LDA gives ScInGe2O7 (space group No. 12) (C2 ordering, 67% unlike pairs) (remark: doubtful: it includes the strain energy of another functional's geometry) a relative energy taking the C2 atomic ordering with 100% unlike-species pairs as zero of -3.103 meV/atom.